- Zn4InGaO7 [P63/mmc], +2.4% biaxial strain in the (0001) plane: r²SCAN strain normal to the (0001) plane -2.090 %
- HgGa4P4Se [No. 160], (0001) in-plane biaxial strain of -0.75%: HSE06 strain normal to the (0001) plane 0.360 %
- Sc2CS [No. 160], (0001) in-plane biaxial strain of -1%: r²SCAN strain normal to the (0001) plane 0.363 %
- Ge6SiC [No. 156], (0001) in-plane biaxial strain of +0.75%: r²SCAN strain normal to the (0001) plane -0.231 %
- HfPtSe3Te [No. 156], (0001) in-plane biaxial strain of +0.75%: r2SCAN+D3(BJ) strain normal to the (0001) plane -0.691 %
- MgCd2S3 [No. 164], (0001) in-plane biaxial strain of +3%: r²SCAN strain normal to the (0001) plane -2.235 %
- MgCdSTe [R3m], +1% biaxial strain in the (0001) plane: r²SCAN strain normal to the (0001) plane -0.731 %
- gallium oxide [No. 160], (0001) in-plane biaxial strain of -0.5%: r²SCAN strain normal to the (0001) plane 0.309 %
- tin selenide [No. 156], (0001) in-plane biaxial strain of -1.2%: r2SCAN+rVV10 strain normal to the (0001) plane 1.558 %
- HfSeTe [No. 156], (0001) in-plane biaxial strain of +2%: r2SCAN+D3(BJ) strain normal to the (0001) plane -0.941 %
- KInCl3 [No. 146], (0001) in-plane biaxial strain of +0.5%: r²SCAN strain normal to the (0001) plane -0.791 %
- FrKI2 [R-3m], -3% biaxial strain in the (0001) plane: r²SCAN strain normal to the (0001) plane 3.313 %
- Hf3S2Se2Te2 [P3m1], -0.75% biaxial strain in the (0001) plane: r2SCAN+D3(BJ) strain normal to the (0001) plane 0.360 %
- InGaSSe [P3m1], -0.75% biaxial strain in the (0001) plane: r2SCAN+D3(BJ) strain normal to the (0001) plane 0.592 %
- Al3NP2 [No. 156], (0001) in-plane biaxial strain of -3%: HSE06 strain normal to the (0001) plane 1.420 %
- Fe2Co [No. 164], (0001) in-plane biaxial strain of +1.5%: r²SCAN strain normal to the (0001) plane -0.702 %